{"formula": "TiAg₂Al", "sg": "#123", "case": "on the lattice of TiCu2Al", "xc": "GGA-PBEsol", "DOS within ~0.2 eV of E_F [states/eV per atom]": 0.756, "Fermi-surface average of v_F [10⁵ m/s]": 4.309}
{"formula": "W₃MoS₇Te", "sg": "#156", "xc": "GFN1-xTB (tight binding)", "remark": "doubtful: it relaxed to a cell whose proportions differ from the given one's by over 8%; without LO-TO splitting", "highest Γ-point phonon frequency [1/cm]": 448}
{"formula": "TaPt₃", "sg": "#221", "xc": "WC", "DOS within ~0.2 eV of E_F [states/eV per atom]": 1.283, "Fermi-surface average of v_F [10⁵ m/s]": 2.544}
{"formula": "NaGaW₂O₈", "sg": "#164", "xc": "PET-OMAD-S (machine-learned potential)", "min. optical phonon freq. at Γ (imag. as negative) [1/cm]": 40.63}
{"formula": "Ba₂CaNbS₆", "sg": "#12", "xc": "vdW-DF", "remark": "doubtful: it includes the strain energy of another functional's geometry", "enthalpy of formation [eV atom⁻¹]": -1.91}
{"formula": "CsAsCl₆", "sg": "#166", "xc": "HSE", "atomic volume [Å³ per atom]": 32.4}
{"formula": "Au₂Pb", "sg": "#225", "experiment": "Au2Pb (MgCu2 type (C15), Fd-3m): formation enthalpy = -1.2 kJ/mol (298 K)", "xc": "SCAN", "enthalpy of formation [eV atom⁻¹]": 0.21}
{"formula": "FeCoPBr", "sg": "Pmm2", "xc": "PET-OMat-S (machine-learned potential)", "remark": "doubtful: it includes the strain energy of another functional's geometry", "enthalpy of formation [eV atom⁻¹]": -0.08}